DFT results

crystal & system & theory & remark & energy of the transition state less that on the clean surface, both relative to the gas [eV] \\
\hline
N$_{2}$H$_{4}$* → NH$_{2}$NH* + H* on EtCp-precovered Rh(111) (1.9 EtCp/nm²) & surface cell area 1.57 nm² & r2SCAN+rVV10//rev-vdW-DF2 & the same calculation in rev-vdW-DF2 missed its lab check on clean surfaces' barriers; the slab's lower magnetic state isn't used; the clean surface's cell may differ in width & 0.49 \\
reaction Ru(C6H6)(tmm)* + O* → Ru(CH2C(CH)CH2)(C6H6)* + OH* on Ru(0001) precovered with 10.1 O per nm² & 1.59 nm² cell, tmm: trimethylenemethane & rev-vdW-DF2 & this method missed its lab check on clean surfaces' barriers; the clean surface's cell may differ in width & 1.03 \\
reaction Ru(acac)2(CO)2* → Ru(acac)2(CO)* + CO* on Al-terminated RuAl(100) precovered with 2.5 CH3 per nm² & 1.61 nm² cell, acac: acetylacetonate & r2SCAN+rVV10//rev-vdW-DF2 & the same calculation in rev-vdW-DF2 missed its lab check on clean surfaces' barriers; the clean surface was searched harder than the layer; it binds differently on the clean surface & -1.41 \\
Co(CH$_{2}$CHCH$_{2}$)(CO)$_{3}$* → Co(CH$_{2}$CHCH$_{2}$)(CO)$_{2}$* + CO* on Si-terminated CoSi$_{2}$(111) with 16.1 preadsorbed Si atoms/nm² & surface cell area 1.49 nm² & RPBE//rev-vdW-DF2 & the barrier may be too high, as the path starts above the reactants' lowest state; only an estimate, as no saddle converged; it binds differently on the clean surface & 0.02 \\
SiHCl$_{3}$* → SiCl$_{3}$* + H* on a NiSi(111) slab (Ni/Si-terminated) with a preadsorbed Cp coverage of 1.9 nm⁻² & surface cell area 1.54 nm² & rev-vdW-DF2 & this method missed its lab check on clean surfaces' barriers; the saddle is mainly another motion than the bond's breaking; the clean surface's cell may differ in width & -0.13 \\
the reaction Ir(C2H4)2(acac)* → Ir(C2H4)(acac)* + C2H4* on Ir(211) precovered with 7.7 NH per nm² & 1.82 nm² cell, acac: acetylacetonate & RPBE//rev-vdW-DF2 & the barrier may be far too high, as the path may not begin at the reactant's lowest pose; it binds differently on the clean surface; the clean surface's value is doubtful & 1.66 \\
the reaction MoH2Cp2* → MoH2(Cp)* + (Cp)* on Mo(110) precovered with 11.4 NH per nm² & 1.75 nm² cell & optB88-vdW//rev-vdW-DF2 & the same calculation in rev-vdW-DF2 missed its lab check on clean surfaces' barriers; the clean surface was searched harder than the layer; it binds differently on the clean surface & 5.11 \\
reaction C2H2* → 2 CH* on Al-terminated θ-CuAl2(001) precovered with 5.5 N per nm² & surface cell area 1.46 nm² & r2SCAN+rVV10//rev-vdW-DF2 & the same calculation in rev-vdW-DF2 missed its lab check on clean surfaces' barriers; the barrier may be too high, as the path starts above the reactants' lowest state; the surface itself rearranges; the layer rearranges into a higher form than its reference, and a lower one may exist & -0.20 \\